Crystal, Symmetry, Method, Remark, Volume per atom [Å³ per atom]
Ta₃V₂C₅, No. 12, PBEsol, -, 10.2
MgCdI₄, No. 10, r2SCAN+D3(BJ), -, 35.4
CdHg₄S₄Se, No. 44, optPBE-vdW, -, 28.0
SrPbCrReO₆, No. 216, PBEsol, doubtful, 11.8